DFT results

When ZnPdP (space group F-43m) is calculated with GGA-PBEsol, the volume per atom is 15.4 Å³/atom.

When Cs2AgRhF6 (space group Fm-3m) is calculated with PET-MAD-S 1.6+D3(BJ) (machine-learned potential) (remark: without LO-TO splitting), the highest phonon wavenumber at q = 0 (without LO–TO splitting) is 488 cm^-1.

We ran r²SCAN on HgZn2CdSSe3 (space group Cm) (-0.75% biaxial strain in the (001) plane) and found that its elastic strain energy is 0.660 meV atom⁻¹ and its average in-plane normal stress (+ tensile, − compressive) is -0.572 GPa.

When cubic LiZrRuAs (space group F-43m, no. 216) is calculated with r²SCAN, the E<sub>form</sub> is -0.69 eV/atom.

We ran LDA on tetragonal ZrTiAu (space group I4mm, no. 107) and found that its lowest optical-branch frequency at the BZ center (negative for an imaginary mode) is 119.8 cm^-1.

We ran PET-MAD-S 1.6 (machine-learned potential) on InGa2Zn (space group R-3m) and found that its bulk modulus B<sub>0</sub> is 52 GPa.

When cubic ordered PtAl<sub>0.25</sub>Ga<sub>0.75</sub> (space group Im-3m, no. 229) is calculated with r²SCAN, the DOS within ~0.4 eV of E<sub>F</sub> is 0.378 states/eV per atom and the frequency of the highest optical mode at Γ in the computed cell is 230.3 cm^-1.

We ran PET-MAD-S 1.6 (machine-learned potential) on triclinic TaNb<sub>7</sub>AlGaGe<sub>2</sub> (space group P1, no. 1) and found that its volume per atom is 17.0 Å³/atom.

When cubic Rh<sub>3</sub>Zn (space group Pm-3m, no. 221) is calculated with LDA, the volume per atom is 13.2 Å³/atom.

We ran r2SCAN+SOC on monoclinic CsRb<sub>2</sub>Au<sub>3</sub>Br<sub>6</sub> (space group C2/m, no. 12) and found that its calculated direct band gap is 3.503 eV.

We ran PET-OMat-S (machine-learned potential) on hexagonal LaAg<sub>5</sub> (space group P6/mmm, no. 191) and found that its volume per atom is 21.8 Å³/atom.

We ran GGA-PBEsol on monoclinic KAgZn<sub>3</sub>S<sub>2</sub>O<sub>2</sub> (space group Cm, no. 8) and found that its E<sub>form</sub> is -0.88 eV/atom.